Calculated properties

With PET-OMat-S (machine-learned potential), we obtain for the titanium tungsten ruthenium silicide Ti₂WRu₃Si₃ in Amm2, orthorhombic a wavenumber of the lowest-lying optical phonon at the Brillouin zone centre (negative if imaginary) of 67.90 1/cm.